DFT results

BaEuSn (space group Pnma) / r2SCAN / mean Bader basin volume (Ba) 33.8 Å³ / mean Bader basin volume (Eu) 26.9 Å³ / mean Bader basin volume (Sn) 58.8 Å³
CuCo3(PO4)4 (space group Pm) / r2SCAN+U / mean Bader basin volume (Cu) 9.5 Å³ / mean Bader basin volume (Co) 8.0 Å³ / mean Bader basin volume (P) 2.8 Å³ / mean Bader basin volume (O) 14.3 Å³
Co3Ni (space group #123) / r2SCAN / mean Bader basin volume (Co) 10.7 Å³ / mean Bader basin volume (Ni) 11.0 Å³
Te2SO7 (space group #31) / r2SCAN+rVV10 / mean Bader basin volume (Te) 15.0 Å³ / mean Bader basin volume (S) 3.6 Å³ / mean Bader basin volume (O) 14.7 Å³
Rb2Mg2S3 (space group #12) / r2SCAN+rVV10 / mean Bader basin volume (Rb) 28.6 Å³ / mean Bader basin volume (Mg) 6.3 Å³ / mean Bader basin volume (S) 40.0 Å³
La5Ga5Al2 (space group C2/m) / r2SCAN / mean Bader basin volume (La) 25.4 Å³ / mean Bader basin volume (Ga) 30.3 Å³ / mean Bader basin volume (Al) 17.3 Å³
Ca2MnVO6 (space group #2) / r2SCAN+U / mean Bader basin volume (Ca) 11.1 Å³ / mean Bader basin volume (Mn) 7.6 Å³ / mean Bader basin volume (V) 6.1 Å³ / mean Bader basin volume (O) 12.1 Å³
Sc5Sb2Te2 (space group #64) / r2SCAN / mean Bader basin volume (Sc) 13.1 Å³ / mean Bader basin volume (Sb) 35.1 Å³ / mean Bader basin volume (Te) 39.1 Å³
ScPdAg2 (space group #59) / r2SCAN / mean Bader basin volume (Sc) 10.8 Å³ / mean Bader basin volume (Pd) 20.5 Å³ / mean Bader basin volume (Ag) 18.8 Å³
Sr3Mg3Ag8 (space group #71) / r2SCAN / mean Bader basin volume (Sr) 20.2 Å³ / mean Bader basin volume (Mg) 10.7 Å³ / mean Bader basin volume (Ag) 29.7 Å³
C14H14CdN2O5S2 (space group C2/c) / r2SCAN+rVV10 / mean Bader basin volume (N) 14.2 Å³ / mean Bader basin volume (H) 5.5 Å³ / mean Bader basin volume (Cd) 14.7 Å³ / mean Bader basin volume (C) 9.7 Å³ / mean Bader basin volume (O) 17.0 Å³ / mean Bader basin volume (S) 25.5 Å³
Y2IrAgC (space group #123) / r2SCAN / mean Bader basin volume (Y) 15.4 Å³ / mean Bader basin volume (Ir) 25.8 Å³ / mean Bader basin volume (Ag) 28.4 Å³ / mean Bader basin volume (C) 11.9 Å³
LiSrN (space group P42/mmc) / r2SCAN / mean Bader basin volume (Li) 4.1 Å³ / mean Bader basin volume (Sr) 20.9 Å³ / mean Bader basin volume (N) 29.0 Å³
Rh3PtBi4 (space group #10) / r2SCAN / mean Bader basin volume (Rh) 19.0 Å³ / mean Bader basin volume (Pt) 22.1 Å³ / mean Bader basin volume (Bi) 23.2 Å³
Ti9C2O4 (space group #165) / r2SCAN / mean Bader basin volume (Ti) 11.5 Å³ / mean Bader basin volume (C) 13.4 Å³ / mean Bader basin volume (O) 9.9 Å³
Sr2PbUS6 (space group #146) / r2SCAN+rVV10 / mean Bader basin volume (Sr) 20.2 Å³ / mean Bader basin volume (Pb) 23.8 Å³ / mean Bader basin volume (U) 17.4 Å³ / mean Bader basin volume (S) 32.5 Å³
CsAgZrTe3 (space group #11) / r2SCAN+rVV10 / mean Bader basin volume (Cs) 38.7 Å³ / mean Bader basin volume (Ag) 21.5 Å³ / mean Bader basin volume (Zr) 15.2 Å³ / mean Bader basin volume (Te) 42.5 Å³
SrLaAg2Ge2 (space group P-3m1) / r2SCAN / mean Bader basin volume (Sr) 20.1 Å³ / mean Bader basin volume (La) 23.0 Å³ / mean Bader basin volume (Ag) 25.1 Å³ / mean Bader basin volume (Ge) 28.3 Å³
HfMn2Ge2 (space group I4/mmm) / r2SCAN / mean Bader basin volume (Hf) 15.0 Å³ / mean Bader basin volume (Mn) 12.4 Å³ / mean Bader basin volume (Ge) 18.7 Å³
ZrAs2Te (space group Pm) / r2SCAN+rVV10 / mean Bader basin volume (Zr) 15.0 Å³ / mean Bader basin volume (As) 23.9 Å³ / mean Bader basin volume (Te) 38.4 Å³
LaPuS3 (space group Pnma) / r2SCAN / mean Bader basin volume (La) 20.4 Å³ / mean Bader basin volume (Pu) 20.3 Å³ / mean Bader basin volume (S) 26.7 Å³
Sc6GeSe2S3 (space group #12) / r2SCAN / mean Bader basin volume (Sc) 11.1 Å³ / mean Bader basin volume (Ge) 29.2 Å³ / mean Bader basin volume (Se) 28.5 Å³ / mean Bader basin volume (S) 25.6 Å³
C10H10Li2O8S2 (space group #14) / r2SCAN+rVV10 / mean Bader basin volume (Li) 3.0 Å³ / mean Bader basin volume (H) 4.3 Å³ / mean Bader basin volume (C) 11.3 Å³ / mean Bader basin volume (O) 18.2 Å³ / mean Bader basin volume (S) 5.1 Å³
BaPd2Zn (space group #59) / r2SCAN / mean Bader basin volume (Ba) 28.5 Å³ / mean Bader basin volume (Pd) 23.9 Å³ / mean Bader basin volume (Zn) 17.6 Å³
KVMoF6 (space group P312) / r2SCAN+U / mean Bader basin volume (K) 20.3 Å³ / mean Bader basin volume (V) 10.6 Å³ / mean Bader basin volume (Mo) 13.1 Å³ / mean Bader basin volume (F) 16.1 Å³
NaGdTiO4 (space group #57) / r2SCAN / mean Bader basin volume (Na) 9.0 Å³ / mean Bader basin volume (Gd) 14.2 Å³ / mean Bader basin volume (Ti) 7.0 Å³ / mean Bader basin volume (O) 14.5 Å³
K3NpSb2Te6 (space group #12) / r2SCAN+rVV10 / mean Bader basin volume (K) 22.6 Å³ / mean Bader basin volume (Np) 24.3 Å³ / mean Bader basin volume (Sb) 25.4 Å³ / mean Bader basin volume (Te) 47.6 Å³
Sr16V8O31 (space group #1) / r2SCAN+U / mean Bader basin volume (Sr) 16.4 Å³ / mean Bader basin volume (V) 7.2 Å³ / mean Bader basin volume (O) 13.8 Å³
ScCoRuIn (space group #216) / r2SCAN / mean Bader basin volume (Sc) 10.1 Å³ / mean Bader basin volume (Co) 15.5 Å³ / mean Bader basin volume (Ru) 21.2 Å³ / mean Bader basin volume (In) 17.3 Å³
RuPt (space group #166) / r2SCAN / mean Bader basin volume (Ru) 13.3 Å³ / mean Bader basin volume (Pt) 15.6 Å³
V2O3F3 (space group #1) / r2SCAN+U / mean Bader basin volume (V) 6.8 Å³ / mean Bader basin volume (O) 14.8 Å³ / mean Bader basin volume (F) 13.5 Å³
La4GaCBi (space group #63) / r2SCAN / mean Bader basin volume (La) 26.2 Å³ / mean Bader basin volume (Ga) 44.2 Å³ / mean Bader basin volume (C) 18.2 Å³ / mean Bader basin volume (Bi) 49.3 Å³